DFT results

In3BiS2SeTe3 in #44 was studied in SOGGA (remark: doubtful: it includes the strain energy of another functional's geometry), where its In4S2SeTe3–Bi4S2SeTe3 mixing energy (Imm2 endmembers as reference) equals 3.014 meV per atom.